First-principles data

DFT-PBEsol gives Cu₃Ni₃Sn₂ (No. 6) a mean atomic volume of 13.0 Å³/atom.
DFT-PBEsol gives BaLaFeAsO₆ (No. 8) a formation enthalpy of -2.23 eV per atom.